Calculated properties

| formula | symmetry | case | theory | result |
|---|---|---|---|---|
| Al₃NP₂ | P4̄m2, tetragonal | neutral N_P defect (site 1 of 3), 48-atom supercell, elemental reference states | PBEsol | E_f -1.1 eV |
| Sr₂Au₆Zn₃ | R3̄c, rhombohedral | - | HSE06 | electronic density of states near the Fermi level (within about 0.4 eV) 0.319 states/eV per atom |
| Ga₂AlAsTe₃ (010) surface | Cm, monoclinic | slab thickness = 10.2 Å | HSE03 | VBM depth below vacuum 5.2 eV |
| RuB2 | Pmmn | Li substituting for Ru, 1 in 8 | r2SCAN | substitution energy E_sub 2.3 eV |
| SrS2 | C2/c | (010) surface, 6.7 Å film | r2SCAN | electron affinity (EA) 2.6 eV |
| Ta₉MoNb₂C₆ | P3m1, trigonal | distant dopant pair | r2SCAN+D3(BJ)-ATM | electronic density of states near the Fermi level (within about 0.4 eV) 0.308 states/eV per atom |
| SrGa2Al | Pnma | - | TM | electronic density of states near the Fermi level (within about 0.4 eV) 0.332 states/eV per atom |
| GaAl₃N₂P₂ | Cm, monoclinic | S_N defect (next to 3 Al and 1 Ga), 1 in every 8 substituted | SOGGA11 | substitution energy E_sub -0.1 eV |